At the DFT-r2SCAN level, tetragonal Y2NiRh4P3 [P-4m2] shows a Bader volume averaged over Y sites of 14.3 Å^3, a Bader volume averaged over Ni sites of 12.1 Å^3, a Bader volume averaged over Rh sites of 17.4 Å^3 and a Bader volume averaged over P sites of 15.8 Å^3.

According to r2SCAN+rVV10, triclinic C15H19ClO3 [P-1] has a Bader volume averaged over C sites of 9.1 Å^3, a Bader volume averaged over H sites of 6.7 Å^3, a Bader volume averaged over O sites of 16.3 Å^3 and a Bader volume averaged over Cl sites of 30.1 Å^3.

According to DFT-r2SCAN, monoclinic Fe2Ni6Au [C2/m] has a Bader volume averaged over Fe sites of 10.3 Å^3, a Bader volume averaged over Ni sites of 11.1 Å^3 and a Bader volume averaged over Au sites of 17.3 Å^3.

At the DFT-r2SCAN level, trigonal TiNb3C2As2 [P3m1] shows a Bader volume averaged over Ti sites of 9.1 Å^3, a Bader volume averaged over Nb sites of 12.5 Å^3, a Bader volume averaged over C sites of 12.4 Å^3 and a Bader volume averaged over As sites of 20.6 Å^3.

At the DFT-r2SCAN level, MoCoRu2 [P4/mmm] shows a Bader volume averaged over Mo sites of 12.7 Å^3, a Bader volume averaged over Co sites of 11.0 Å^3 and a Bader volume averaged over Ru sites of 14.7 Å^3.

At the r2SCAN+rVV10 level, P4O7S [P-1] shows a Bader volume averaged over P sites of 8.8 Å^3, a Bader volume averaged over O sites of 15.8 Å^3 and a Bader volume averaged over S sites of 34.5 Å^3.

According to DFT-r2SCAN, orthorhombic ordered CaSn0.5Ge0.5 [Amm2] has a Bader volume averaged over Ca sites of 15.7 Å^3, a Bader volume averaged over Sn sites of 41.0 Å^3 and a Bader volume averaged over Ge sites of 37.6 Å^3.

According to r2SCAN+rVV10, C11H14N4O5 [P-1] has a Bader volume averaged over C sites of 7.5 Å^3, a Bader volume averaged over H sites of 4.8 Å^3, a Bader volume averaged over O sites of 17.8 Å^3 and a Bader volume averaged over N sites of 12.1 Å^3.

At the r2SCAN+rVV10 level, monoclinic C6H4BrClO [P2_1/c] shows a Bader volume averaged over C sites of 10.3 Å^3, a Bader volume averaged over H sites of 5.3 Å^3, a Bader volume averaged over O sites of 15.2 Å^3, a Bader volume averaged over Br sites of 34.6 Å^3 and a Bader volume averaged over Cl sites of 30.7 Å^3.

According to DFT-r2SCAN, hexagonal ScHfSnC [P6_3mc] has a Bader volume averaged over Sc sites of 10.9 Å^3, a Bader volume averaged over Hf sites of 13.8 Å^3, a Bader volume averaged over Sn sites of 30.1 Å^3 and a Bader volume averaged over C sites of 16.1 Å^3.

At the DFT-r2SCAN level, tetragonal Sc5RuAu4 [P4/mmm] shows a Bader volume averaged over Sc sites of 10.8 Å^3, a Bader volume averaged over Ru sites of 24.6 Å^3 and a Bader volume averaged over Au sites of 27.2 Å^3.

At the DFT-r2SCAN level, tetragonal SmMg2H7 [P4_12_12] shows a Bader volume averaged over Sm sites of 16.7 Å^3, a Bader volume averaged over Mg sites of 5.4 Å^3 and a Bader volume averaged over H sites of 8.9 Å^3.

At the r2SCAN+rVV10 level, CsPbTmBr6 [P312] shows a Bader volume averaged over Cs sites of 40.4 Å^3, a Bader volume averaged over Pb sites of 25.5 Å^3, a Bader volume averaged over Tm sites of 14.8 Å^3 and a Bader volume averaged over Br sites of 43.1 Å^3.

At the DFT-r2SCAN level, tetragonal Y2Ir4Ga3Ge [P-4m2] shows a Bader volume averaged over Y sites of 15.3 Å^3, a Bader volume averaged over Ir sites of 23.6 Å^3, a Bader volume averaged over Ga sites of 13.0 Å^3 and a Bader volume averaged over Ge sites of 15.3 Å^3.

At the DFT-r2SCAN level, CaNi2SiP [P4/nmm] shows a Bader volume averaged over Ca sites of 11.9 Å^3, a Bader volume averaged over Ni sites of 13.5 Å^3, a Bader volume averaged over Si sites of 14.6 Å^3 and a Bader volume averaged over P sites of 18.2 Å^3.

At the DFT-r2SCAN level, hexagonal cesium lithium molybdate [P6_3] shows a Bader volume averaged over Cs sites of 36.1 Å^3, a Bader volume averaged over Li sites of 3.1 Å^3, a Bader volume averaged over Mo sites of 11.4 Å^3 and a Bader volume averaged over O sites of 19.5 Å^3.

At the r2SCAN+rVV10 level, trigonal La4Pt2I3 [P-3m1] shows a Bader volume averaged over La sites of 23.9 Å^3, a Bader volume averaged over Pt sites of 35.4 Å^3 and a Bader volume averaged over I sites of 46.5 Å^3.

At the DFT-r2SCAN level, rhombohedral Li8HgGa2 [R-3m] shows a Bader volume averaged over Li sites of 3.9 Å^3, a Bader volume averaged over Hg sites of 54.9 Å^3 and a Bader volume averaged over Ga sites of 45.9 Å^3.

At the DFT-r2SCAN level, tetragonal LaMgRh2 [P4/mmm] shows a Bader volume averaged over La sites of 19.0 Å^3, a Bader volume averaged over Mg sites of 6.2 Å^3 and a Bader volume averaged over Rh sites of 24.8 Å^3.

At the DFT-r2SCAN level, monoclinic RuAsTe [P2_1/c] shows a Bader volume averaged over Ru sites of 16.5 Å^3, a Bader volume averaged over As sites of 18.7 Å^3 and a Bader volume averaged over Te sites of 24.6 Å^3.

According to r2SCAN+U, BiUTiO6 [P-31c] has a Bader volume averaged over Bi sites of 18.2 Å^3, a Bader volume averaged over U sites of 15.6 Å^3, a Bader volume averaged over Ti sites of 6.9 Å^3 and a Bader volume averaged over O sites of 14.2 Å^3.

According to r2SCAN+U, cubic Ba2FeTiO6 [Fm-3m] has a Bader volume averaged over Ba sites of 20.2 Å^3, a Bader volume averaged over Fe sites of 7.1 Å^3, a Bader volume averaged over Ti sites of 7.0 Å^3 and a Bader volume averaged over O sites of 12.1 Å^3.

According to DFT-r2SCAN, monoclinic Ti2Ta4Ga3C3 [C2/c] has a Bader volume averaged over Ti sites of 9.4 Å^3, a Bader volume averaged over Ta sites of 13.9 Å^3, a Bader volume averaged over Ga sites of 19.4 Å^3 and a Bader volume averaged over C sites of 11.5 Å^3.

At the DFT-r2SCAN level, hexagonal RbGd3F10 [P6_3mc] shows a Bader volume averaged over Rb sites of 24.9 Å^3, a Bader volume averaged over Gd sites of 13.7 Å^3 and a Bader volume averaged over F sites of 13.9 Å^3.